DFT results

Au8GeS6 (Pna21), (201) surface; DFT-r2SCAN; E_surf 0.32 J/m^2